r²SCAN+rVV10 run on a free-standing (101) film of 8 cation layers cut from polar orthorhombic (Pca21) ZrO2, polar axis c, with 1 × (3 O replaced by 2 N) on each face per 37 Å² cell, faces named by its polarization as cut (remark: not checked against measurements; the film left that phase as it relaxed, and what it became depends on the search) finished: average bond length in cation layer 1 from the positive polar surface = 2.077 Å, average bond length in cation layer 2 from the positive polar surface = 2.150 Å, average bond length in cation layer 3 from the positive polar surface = 2.158 Å, average bond length in cation layer 4 from the positive polar surface = 2.135 Å, average bond length in cation layer 5 from the positive polar surface = 2.136 Å, average bond length in cation layer 6 from the positive polar surface = 2.157 Å
r²SCAN+rVV10 run on free-standing (001) slab of polar orthorhombic (Pca21) HfO2 with 8 cation layers, polar axis: c, supercell: 1×2, negative-to-positive face transfer: 1 O²⁻ per 52 Å² (remark: not checked against measurements) finished: average bond length in cation layer 1 from the positive polar surface = 2.032 Å, average bond length in cation layer 2 from the positive polar surface = 2.124 Å, average bond length in cation layer 3 from the positive polar surface = 2.138 Å, average bond length in cation layer 4 from the positive polar surface = 2.132 Å, average bond length in cation layer 5 from the positive polar surface = 2.132 Å, average bond length in cation layer 6 from the positive polar surface = 2.131 Å
r²SCAN+rVV10 run on freestanding (11-20)-oriented film of wurtzite GaN (P63mc, 10 cation layers thick), equilibrium in-plane lattice, per-area values based on the as-cut area, adsorbate-free (remark: not checked against measurements) finished: average bond distance in metal layer 1 counting inward from the surface (mean of top and bottom) = 1.869 Å, average bond distance in metal layer 2 counting inward from the surface (mean of top and bottom) = 1.947 Å, average bond distance in metal layer 3 counting inward from the surface (mean of top and bottom) = 1.957 Å, average bond distance in metal layer 4 counting inward from the surface (mean of top and bottom) = 1.950 Å, average bond distance in metal layer 5 counting inward from the surface (mean of top and bottom) = 1.951 Å
r²SCAN+rVV10 run on unsupported 5-cation-layer Hf0.5Zr0.5O2 (101) slab cleaved from the tetragonal P42/nmc phase, clean film at a biaxial strain of +3%, Hf planes alternating with Zr planes, indexed to a 3.6 × 3.6 × 5.2 Å bulk cell (remark: not checked against measurements; it may have no barrier to the lower form; only metastable) finished: average bond length in cation layer 1 from the positive polar surface = 2.125 Å, average bond length in cation layer 2 from the positive polar surface = 2.135 Å, average bond length in cation layer 3 from the positive polar surface = 2.135 Å, average bond length in cation layer 4 from the positive polar surface = 2.135 Å, average bond length in cation layer 5 from the positive polar surface = 2.119 Å
r²SCAN+rVV10 run on free-standing TiO2(001) (α-PbO2-type parent phase, Pbcn, No. 60, thickness of 4 cation layers), bare slab, Miller indices for a 4.5 × 5.5 × 4.9 Å cell (remark: not checked against measurements) finished: average bond distance in metal layer 1 counting inward from the surface (mean of top and bottom) = 1.872 Å, average bond distance in metal layer 2 counting inward from the surface (mean of top and bottom) = 1.931 Å
r²SCAN+rVV10 run on free-standing α-Ga2O3(10-10) slab (corundum, R-3c) with 7 cation layers, bare slab, Miller indices for a 5.0 × 5.0 × 13.4 Å cell (remark: not checked against measurements) finished: average bond distance in metal layer 1 counting inward from the surface (mean of top and bottom) = 1.876 Å, average bond distance in metal layer 2 counting inward from the surface (mean of top and bottom) = 1.972 Å, average bond distance in metal layer 3 counting inward from the surface (mean of top and bottom) = 1.973 Å, average bond distance in metal layer 4 counting inward from the surface (mean of top and bottom) = 1.972 Å
r²SCAN+rVV10 run on free-standing α-Al2O3(11-20) slab (corundum, R-3c) with 6 cation layers, Miller indices referred to a 4.8 × 4.8 × 13.0 Å cell, NH substituted for O, 2 per 36 Å² surface cell on each side (remark: not checked against measurements) finished: average bond distance in metal layer 1 counting inward from the surface (mean of top and bottom) = 1.876 Å, average bond distance in metal layer 2 counting inward from the surface (mean of top and bottom) = 1.904 Å, average bond distance in metal layer 3 counting inward from the surface (mean of top and bottom) = 1.898 Å
r²SCAN+rVV10 run on 3-cation-layer rutile (P42/mnm) GeO2(110) slab in vacuum, pristine surface (remark: not checked against measurements) finished: average bond distance in metal layer 1 counting inward from the surface (mean of top and bottom) = 1.871 Å, average bond distance in metal layer 2 counting inward from the surface (mean of top and bottom) = 1.887 Å